Calculated properties

HSE06 run on CdHfKS4Tl [I222, orthorhombic] finished: computed band gap = 3.67 eV
r2SCAN run on GaSc2N3 (gallium scandium nitride) [Cmcm, orthorhombic], Cmcm chemical order, 22% hetero-pairs finished: density = 4.424 g cm⁻³, average nearest-neighbour interatomic distance = 2.053 angstrom, lattice parameter along the a axis = 3.541 angstrom, b = 19.00 angstrom, lattice parameter c = 4.499 angstrom
PBEsol run on As3Ga4InN2 [R3m, rhombohedral], [11-20] axis strained uniaxially by -2.4% finished: volume per atom = 18.7 A^3/atom
SevenNet-l3i5 (machine-learned potential) run on Li2TlNbO4 [I-42m] (remark: without LO-TO splitting) finished: top zone-centre optical mode = 762 cm⁻¹